{"formula": "CuGa3Rh2S8", "sg": "C2/m", "case": "no spin", "xc": "r²SCAN+rVV10", "volume [Å³ per atom]": 19.1}
{"formula": "VWSi₂", "sg": "Ibam", "xc": "r²SCAN", "volume [Å³ per atom]": 13.5}
{"formula": "Ti₃Nb₂Mn₆Al", "sg": "P-3m1", "xc": "GGA-PBEsol", "volume [Å³ per atom]": 13.2}
{"formula": "Fe₃Mo₅O₁₂", "sg": "P1", "xc": "r²SCAN+U", "volume [Å³ per atom]": 11.4}
{"formula": "Ti₂VTeSe₄", "sg": "P-1", "xc": "r²SCAN+rVV10", "volume [Å³ per atom]": 21.7}
{"formula": "Bi₂NiS₄", "sg": "R-3m", "xc": "r²SCAN+rVV10", "volume [Å³ per atom]": 22.4}
{"formula": "Na₂MgF₄", "sg": "I4/mmm", "xc": "r²SCAN+rVV10", "volume [Å³ per atom]": 12.2}
{"formula": "Y₃ScSi₃", "sg": "P2₁/c", "xc": "r²SCAN", "volume [Å³ per atom]": 22.4}
{"formula": "LaPtSb", "sg": "F-43m", "xc": "r²SCAN", "volume [Å³ per atom]": 26.6}
{"formula": "Ta₂Te₅", "sg": "P2₁/m", "xc": "r²SCAN+rVV10", "volume [Å³ per atom]": 27.7}
{"formula": "Ni₃Pd₅", "sg": "P4/mmm", "xc": "r²SCAN", "volume [Å³ per atom]": 13.4}
{"formula": "Mg₅CrAs₄", "sg": "I2₁2₁2₁", "xc": "r²SCAN+rVV10", "volume [Å³ per atom]": 23.0}
{"formula": "BaCoGaN2", "sg": "P21", "xc": "r²SCAN", "volume [Å³ per atom]": 17.8}
{"formula": "BaCo₂SnN₂", "sg": "P1", "xc": "r²SCAN", "volume [Å³ per atom]": 18.4}
{"formula": "CuBO3", "sg": "Pmma", "xc": "r²SCAN+U+rVV10", "volume [Å³ per atom]": 8.9}
{"formula": "NaCl-type lanthanum monoxide", "xc": "r²SCAN", "volume [Å³ per atom]": 17.1}